Computed values

| Compound | Symmetry | Case | Theory | Thermopower at n = 10¹⁹ cm⁻³ and T = 600 K with a scattering rate proportional to the density of states [uV/K] | Thermoelectric power for 10¹⁹ holes/cm³ at 600 K in the DOS scattering model [uV/K] |
|---|---|---|---|---|---|
| Bi2Sr5Te2S6 | P-3m1 | temperature: 600, bands: hse06, doping: 19 | Boltzmann transport with scattering in proportion to the density of states (r²SCAN's bands fitted to HSE06's, with spin-orbit coupling) | -168 | 321 |
| ordered Bi2Te1.5Se1.5 | R3m | temperature: 600, bands: hse06, doping: 19 | Boltzmann transport with scattering in proportion to the density of states (r²SCAN's bands fitted to HSE06's, with spin-orbit coupling) | -182 | 138 |